First-principles data

Cl adsorbed as a single atom on NiAl(110) with Al/Ni termination and 12.8 Al per nm² preadsorbed, slab area 0.94 × 10⁻¹⁴ cm² per cell
functional: RPBE//rev-vdW-DF2
remark: the same calculation in rev-vdW-DF2 missed its lab check on clean surfaces; the surface itself rearranges
E$_{ad}$ (negative = bound): -3.64 eV
change in E$_{ads}$ with respect to the pristine surface (positive = less strongly bound): -0.86 eV